Crystal  Symmetry  System  Method  Remark  Result
interface between bcc Mo(110) and fcc Cu(111) containing 7.8 oxygen atoms per square nanometer  -  layers listed bottom to top, 11:14 commensurate supercell, up to 1.7% strain, close-packed directions misaligned by 4° between successive crystals  LAK + Landauer transport  the same calculation in r2SCAN missed its lab check on sharp joins of pure metals; an idealized interface  resistance-area product 1.39 fΩ m²; mean electron reflection probability for incidence from the lower Mo 60.4 %; electron reflection coefficient R (mean), top Cu side incidence 60.9 %; Landauer G/A 0.4362 ×10¹⁵ S/m²
ZrCo₂Si₂  I4/mmm  -  DFT (r2SCAN)  not checked against measurements  total Fermi surface area, summed over both spins 23.9 Å⁻²; average Fermi velocity 5.16 ×10⁵ m/s; electronic density of states at the Fermi energy, N(E_F) 0.412 states/(eV atom)
β-Si₃N₄  -  manganese incorporated on the silicon sublattice (MnSi), charge -2, spin 5/2, about Cs symmetry, nucleus: Mn with 4 N at 1.97 to 1.99 Å, part of the defect and with the most spin  DD-PBE0 on HSE06 geometries  not checked against measurements  e²Qq/h (⁵⁵Mn) 13.2 MHz
an isolated pair of neutral Ne and Cl atoms  -  lowest electronic state found, relative to the separate atoms  scalar-relativistic r2SCAN  not checked against measurements  interatomic potential at 0.125 Å 8771.9 eV; interatomic potential at 0.15 Å 6468.1 eV; interatomic potential at 0.2 Å 3812.0 eV; interatomic potential at 0.25 Å 2398.1 eV; interatomic potential at 0.3 Å 1594.2 eV; interatomic potential at 0.35 Å 1116.5 eV
hydroxylated (1̄11) surface of monoclinic HfO₂ with 2.3 terminal OH/nm² and 2.3 bridging OH/nm²  -  band of the bend of OH bonded to two Hf (the lower in wavenumber of 2 such; one mode per cell) at the reacting site after the step O-H* + SiMe2(NMe2)2 → O-SiMe2(NMe2)* + HNMe2, 1.3 nm² per periodic cell  DFT (PBEsol)  such values missed their lab check in r2SCAN+rVV10; the product may have lower forms  harmonic wavenumber 754 1/cm
CuAu-I ordered InGaAs₂  -  Naᵢ diffusion, an ordered alloy, path: the lowest for long-range travel within one plane, charge +1  DFT (r2SCAN)  not checked against measurements  diffusion barrier 0.80 eV
melt-quenched amorphous InGaZnO₄ (quench rate 270 K/ps)  -  O atom (bonded to 1 In and 2 Ga; 2.46 Å from the defect) at interstitial H (charge -1; as H on metal; nearest metals Ga at 1.7 Å, In at 2.3 Å, Ga at 2.5 Å, Ga at 2.6 Å and Zn at 3.1 Å)  DFT (r2SCAN)  not checked against measurements; a learned potential made the glass; usually not the lowest form at this charge; without the cell's charged background, about 0.2 eV higher per unit of positive charge; with the core hole its sign may differ  initial-state O 1s core-level shift (CLS) from the mean O binding energy in the defect-free film 0.13 eV; ΔE_B(O 1s, initial state) with respect to the same site in the defect-free cell -0.28 eV
ferromagnetic Co(0001) slab with one As-for-Co substitution 4.0 Å below the surface  -  -  r2SCAN+rVV10 on rescaled rev-vdW-DF2 geometries  the same calculation in rev-vdW-DF2 missed its lab check on pure metals  ΔE for host + AsH₃(g) → host with As replacing one Co + 3/2 H₂(g) + Co(s, ferromagnetic) -0.52 eV
4H-SiC  -  mercury incorporated on the silicon sublattice (HgSi), lowest-energy configuration for each charge state  hybrid DFT (HSE06)  not checked against measurements  formation energy change ΔE_form at the VBM for defect charge -1 and a -1.5% hydrostatic change in cell volume 250 meV; formation energy change ΔE_form at the VBM for defect charge -1 and a +1.5% hydrostatic change in cell volume -245 meV; formation energy at -2% (001) biaxial strain relative to the unstrained crystal, charge state -1, Fermi level at the valence band maximum 437 meV; formation energy at +2% (001) biaxial strain relative to the unstrained crystal, charge state -1, Fermi level at the valence band maximum -630 meV; strain-induced shift in formation energy for the lowest-energy defect orientation, uniaxial stress along [100], -1% strain, q = -1, E_F = E_VBM 2 meV; strain-induced shift in formation energy for the lowest-energy defect orientation, uniaxial stress along [100], +1% strain, q = -1, E_F = E_VBM -183 meV
cubic GaAs  -  aluminum interstitial (Alᵢ), defect charge +3, concentration 1e20 cm⁻³, carrier-phonon scattering not included  HSE06 (partly with r2SCAN force constants) + T-matrix and Boltzmann transport  the same calculation in r2SCAN missed its lab check on dopants that give free carriers; the defect's scattering is probably a little low  κ_lat(200 K) 39.1 W/(m K); κ_lat(400 K) 21.5 W/(m K); κ_lat(600 K) 15.1 W/(m K)
CH2CHCHC adsorbed on Si-terminated hexagonal MoSi2(10-11)  -  -  rev-vdW-DF2  this method missed its lab check  reaction energy of formation from gaseous CH₄ and gaseous H₂ 4.10 eV
regular O site near the interface of a-Al₂O₃ deposited on bixbyite In₂O₃(001)  -  3.1 Å into the amorphous Al2O3 from interface 2, total charge +1, reaction: O-H → H on another O, sought towards the channel's middle  DFT (r2SCAN)  one path at one site in one model; may include a change elsewhere in the stack; an end point may not be fully relaxed; the products have a lower arrangement; not checked against measurements  activation energy for the reverse reaction, E_a,r 0.66 eV; ΔE = E_final − E_initial -0.16 eV